compound & system & method & remark & result \\
\hline
otherwise hydrogen-covered Si$_{0.5}$Ge$_{0.5}$(001)-(2×1) surface, epitaxially strained to the Si lattice parameter (−2.0%) & reaction SiHCl3(g) → SiHCl2* + Cl* (dissociative adsorption; SiHCl2 goes to the Ge atom and Cl to the Si atom) at the two atoms of one dimer (bare Si and bare Ge), slab model with a 2.36 nm² lateral cell & transition-state theory on RPBE//r2SCAN+rVV10 & r2SCAN+rVV10 missed its lab check on barriers; a barrierless path may exist; one random arrangement of the alloy & log rate (base 10, s⁻¹ per free site) with the gas at 1 Torr as the initial state, at 400 °C -4.1; log rate (base 10, s⁻¹ per free site) with the gas at 1 Torr as the initial state, at 600 °C -2.8; log rate (base 10, s⁻¹ per free site) with the gas at 1 Torr as the initial state, at 800 °C -2.0; log rate (base 10, s⁻¹ per free site) with the gas at 1 Torr as the initial state, at 1000 °C -1.5 \\
hydroxylated α-cristobalite SiO$_{2}$(101) (4.9 OH/nm², single silanols) & etch step (*O)3Ge(OH) + HF(g) → (*O)3GeF + H2O(g) (HF replacing OH; Ge in place of the reacting Si atom), simulation box with 1.63 nm² in-plane area & transition-state theory on HSE06-D3(BJ)//r2SCAN+rVV10 with a CCSD(T) cluster correction & r2SCAN+rVV10 missed its lab check on barriers & log10 of the rate of passage through the TS in s⁻¹ per free site from the gas-phase reactant at 1 Torr and 25 °C -6.9; log10 of the rate of passage through the TS in s⁻¹ per free site from the gas-phase reactant at 1 Torr and 250 °C -3.0; log10 of the rate of passage through the TS in s⁻¹ per free site from the gas-phase reactant at 1 Torr and 600 °C -0.9; log₁₀[k(25 °C)/s⁻¹] for reaction from the adsorbed complex -5.5; log₁₀[k(250 °C)/s⁻¹] for reaction from the adsorbed complex 2.2; log₁₀[k(600 °C)/s⁻¹] for reaction from the adsorbed complex 6.3 \\
HfF4(100) & ligand transfer F* + SOCl2 → Cl* + SOFCl, which hands Cl to a top Hf atom (originally bonded to 6 F), 1.52 nm² cell & transition-state theory on r2SCAN+rVV10 & this method missed its lab check on barriers; a higher saddle may lie on the way; a lower path may exist; the products lie above the transition state & lg(r/s⁻¹) per free surface site at 250 °C, starting from the gas at a pressure of 1 Torr -0.6; lg(r/s⁻¹) per free surface site at 350 °C, starting from the gas at a pressure of 1 Torr -0.4; log10 of the rate coefficient in s⁻¹ for crossing the activation barrier from the adsorbed state, 150 °C -1.4; log10 of the rate coefficient in s⁻¹ for crossing the activation barrier from the adsorbed state, 250 °C 1.4; log10 of the rate coefficient in s⁻¹ for crossing the activation barrier from the adsorbed state, 350 °C 3.3 \\
Cl-terminated Ge(111) & reaction H2(g) + Cl* → H* + HCl(g) (exchange with a surface group; the two bonds swap partners) at a surface Ge atom, slab model with a 1.25 nm² lateral cell & transition-state theory on HSE06-D3(BJ)//r2SCAN+rVV10 & not checked against measurements & log rate (base 10, s⁻¹ per free site) with the gas at 1 Torr as the initial state, at 300 °C -14.0; log rate (base 10, s⁻¹ per free site) with the gas at 1 Torr as the initial state, at 400 °C -11.3; log rate (base 10, s⁻¹ per free site) with the gas at 1 Torr as the initial state, at 500 °C -9.3 \\
monolayer MoSe2 & etch step Cl2(g) → Cl (held as an anion, near the surface but with no covalent bond to it) + Cl (on 1 Se) (Cl2 breaking its Cl-Cl bond), 1.51 nm² cell & transition-state theory on RPBE//r2SCAN+rVV10 & not checked against measurements & lg(r/s⁻¹) per free surface site at 25 °C, starting from the gas at a pressure of 1 Torr -19.5; lg(r/s⁻¹) per free surface site at 250 °C, starting from the gas at a pressure of 1 Torr -10.0; lg(r/s⁻¹) per free surface site at 600 °C, starting from the gas at a pressure of 1 Torr -4.7 \\
clean a-HfO$_{2}$ & etch step *Hf + *OH + HCl(g) → *Hf-Cl + H2O(g) (HCl turning OH into H2O; once the site has reacted with 1 HCl), periodic surface cell, 1.19 nm² in area & transition-state theory on r2SCAN+rVV10 & not checked against measurements; a barrierless path may exist; one patch of a glass that a learned potential made; the products lie above the transition state & lg(r/s⁻¹) per free surface site at 25 °C, starting from the gas at a pressure of 1 Torr 4.1; lg(r/s⁻¹) per free surface site at 250 °C, starting from the gas at a pressure of 1 Torr 3.5; lg(r/s⁻¹) per free surface site at 600 °C, starting from the gas at a pressure of 1 Torr 3.2; log10 of the rate coefficient in s⁻¹ for crossing the activation barrier from the adsorbed state, 25 °C 6.1; log10 of the rate coefficient in s⁻¹ for crossing the activation barrier from the adsorbed state, 250 °C 8.5; log10 of the rate coefficient in s⁻¹ for crossing the activation barrier from the adsorbed state, 600 °C 9.7 \\
bare α-MoO3(010) & ligand transfer O* + SF4 → O-SF3* + F*, which hands F to a top Mo atom (originally bonded to 6 O), 1.29 nm² cell & transition-state theory on r2SCAN+rVV10 & not checked against measurements; a lower path may exist; the slab may be too thin & lg(r/s⁻¹) per free surface site at 150 °C, starting from the gas at a pressure of 1 Torr -4.0; lg(r/s⁻¹) per free surface site at 250 °C, starting from the gas at a pressure of 1 Torr -3.2; lg(r/s⁻¹) per free surface site at 350 °C, starting from the gas at a pressure of 1 Torr -2.5; log10 of the rate coefficient in s⁻¹ for crossing the activation barrier from the adsorbed state, 150 °C 3.2; log10 of the rate coefficient in s⁻¹ for crossing the activation barrier from the adsorbed state, 250 °C 4.8; log10 of the rate coefficient in s⁻¹ for crossing the activation barrier from the adsorbed state, 350 °C 5.8 \\
Si(001)-(2×1) with all other surface sites capped by Br & reaction GeH4(g) → GeH3* + H* (dissociative adsorption) at the two atoms of one dimer (bare Si and bare Si), slab model with a 2.36 nm² lateral cell & transition-state theory on rev-vdW-DF2//r2SCAN+rVV10 & r2SCAN+rVV10 missed its lab check on barriers & log rate (base 10, s⁻¹ per free site) with the gas at 1 Torr as the initial state, at 400 °C 4.4; log rate (base 10, s⁻¹ per free site) with the gas at 1 Torr as the initial state, at 600 °C 4.1; log rate (base 10, s⁻¹ per free site) with the gas at 1 Torr as the initial state, at 800 °C 3.9; log rate (base 10, s⁻¹ per free site) with the gas at 1 Torr as the initial state, at 1000 °C 3.8; lg(k/s⁻¹), adsorbed state → TS, at 400 °C 10.6; lg(k/s⁻¹), adsorbed state → TS, at 600 °C 11.0 \\
(100)-oriented NiO with a clean surface & etch step CF4(g) → CF3 (on 1 Ni and 1 O) + F (on 1 Ni) (CF4 breaking its C-F bond), periodic surface cell, 1.38 nm² in area & transition-state theory on RPBE//r2SCAN+rVV10 & not checked against measurements; its electronic state is in doubt; no Hubbard U & lg(r/s⁻¹) per free surface site at 25 °C, starting from the gas at a pressure of 1 Torr -43.1; lg(r/s⁻¹) per free surface site at 250 °C, starting from the gas at a pressure of 1 Torr -23.2; lg(r/s⁻¹) per free surface site at 600 °C, starting from the gas at a pressure of 1 Torr -12.4 \\
NH$_{2}$/NH-terminated β-Si$_{3}$N$_{4}$(0001) (6.0 NH$_{2}$/nm², 6.0 NH/nm²) & etch step (*N)2(*NH)Si(OH) + H2O(g) → (*N)2Si(OH)2···*NH2 (H2O adding across the Si-N back bond (to *NH), with a neighbouring group of the surface as the proton's relay), simulation box with 1.50 nm² in-plane area & transition-state theory on rev-vdW-DF2//r2SCAN+rVV10 & r2SCAN+rVV10 missed its lab check on barriers & log10 of the rate of passage through the TS in s⁻¹ per free site from the gas-phase reactant at 1 Torr and 25 °C -23.5; log10 of the rate of passage through the TS in s⁻¹ per free site from the gas-phase reactant at 1 Torr and 250 °C -12.9; log10 of the rate of passage through the TS in s⁻¹ per free site from the gas-phase reactant at 1 Torr and 600 °C -7.3; log₁₀[k(25 °C)/s⁻¹] for reaction from the adsorbed complex -21.5; log₁₀[k(250 °C)/s⁻¹] for reaction from the adsorbed complex -7.7; log₁₀[k(600 °C)/s⁻¹] for reaction from the adsorbed complex -0.4 \\
H-covered, 2×2-reconstructed InP(001) surface & reaction AsH3(g) + H* → AsH2* + H2(g) (exchange with a surface group; the molecule's H atom bonds to the surface group's H atom, and the rest of the molecule stays on the surface) at a surface P atom, every dimer bearing a single H, lateral cell area of 1.39 nm² & transition-state theory on rev-vdW-DF2//r2SCAN+rVV10 & not checked against measurements & log rate (base 10, s⁻¹ per free site) with the gas at 1 Torr as the initial state, at 400 °C -5.3; log rate (base 10, s⁻¹ per free site) with the gas at 1 Torr as the initial state, at 550 °C -3.8; log rate (base 10, s⁻¹ per free site) with the gas at 1 Torr as the initial state, at 700 °C -2.8; lg(k/s⁻¹), adsorbed state → TS, at 400 °C 2.2; lg(k/s⁻¹), adsorbed state → TS, at 550 °C 3.8; lg(k/s⁻¹), adsorbed state → TS, at 700 °C 5.0 \\
otherwise H-covered Si(001)-2×1 & reaction Si2H6(g) → SiH3* + SiH3* (dissociative adsorption; SiH3 goes to the As atom and SiH3 to the Si atom) at the two atoms of one dimer (bare Si and bare As), 2.36 nm² cell & transition-state theory on RPBE//r2SCAN+rVV10 & r2SCAN+rVV10 missed its lab check on barriers & log rate (base 10, s⁻¹ per free site) with the gas at 1 Torr as the initial state, at 400 °C -3.8; log rate (base 10, s⁻¹ per free site) with the gas at 1 Torr as the initial state, at 600 °C -2.3; log rate (base 10, s⁻¹ per free site) with the gas at 1 Torr as the initial state, at 800 °C -1.3; log rate (base 10, s⁻¹ per free site) with the gas at 1 Torr as the initial state, at 1000 °C -0.6 \\